DFT results

Ta3I4Cl3 in Pa-3 was studied in rev-vdW-DF2, where its density equals 6.65 g/cm³. Sr3Mn2Cu2As4 in Immm was studied in r2SCAN meta-GGA, where its density equals 5.39 g/cm³, its energy above competing phases equals 106 meV/atom, its cohesive energy equals 3.66 eV/atom and its states at Fermi level equals 0.12 per eV per atom. Within r2SCAN+rVV10, BaMoO3Cl2 in P1 is found to have a density of 4.15 g/cm³, an energy above competing phases of 104 meV/atom and a cohesive energy of 5.16 eV/atom. CaN2 in Pa-3 was studied in r2SCAN+rVV10, where its density equals 2.65 g/cm³ and its cohesive energy equals 4.54 eV/atom.